1. LiLa₂Ge₄ (Cmcm, no. 63): a learned potential, on a structure that the potential relaxed and DFT didn't MLIP-relaxed volume (no DFT relaxation) 22.14 Å^3/atom, energy of formation ΔEf from a machine-learned interatomic potential at the geometry optimized with that potential rather than DFT -0.662 eV/atom, MLIP energy above competing phases (MLIP-relaxed structure, no DFT relaxation) 81 meV per atom